Simulation summary

Task: estimate the TASK result for W_Ga point defect close to the interface of amorphous HfO₂ on amorphous InGa₃Zn₂O₈ (distance to interface 2 = 0.9 Å, in a-InGa₃Zn₂O₈, O coordination number 4) (remark: one site in one model; the glass itself may hold the carrier; includes a wider rearrangement of the stack; not converged with the cell's size).
Answer: thermodynamic transition level ε(+3/+2) relative to the valence band maximum of amorphous InGa₃Zn₂O₈ 2.05 eV

Q: What does TASK give for Cu_Ga point defect close to the interface of amorphous Al₂O₃ on amorphous InGa₃Zn₂O₈ (distance to interface 1 = 0.4 Å, in a-InGa₃Zn₂O₈, O coordination number 4) (remark: one site in one model; a metastable level in HSE06; the glass itself may hold the carrier; includes a wider rearrangement of the stack; involves a charge at which the stack's own anions bond to each other; not converged with the cell's size; an unsure charge correction; a broken-symmetry spin state; its depth differs with its charge)?
A: The thermodynamic transition level ε(+4/+3) relative to the valence band maximum of amorphous InGa₃Zn₂O₈ is 0.78 eV.